Al on Si's site next to interstitial Ni in diamond cubic Si (Fd-3m) (charge 0, spin 1/2, about Cs symmetry, nucleus: Si with 4 Si at 2.34 to 2.45 Å and 1 Ni at 2.38 Å, 2.38 Å from the atom with the most spin, mean of 2 alike) was studied in HSE (remark: the isotropic part lacks core polarization), where its eigenvalue of A(²⁹Si) closest to zero equals 12.9 MHz, its ²⁹Si principal hyperfine coupling constant (intermediate in magnitude) equals 14.5 MHz and its ²⁹Si principal hyperfine coupling constant of largest magnitude equals 18.2 MHz.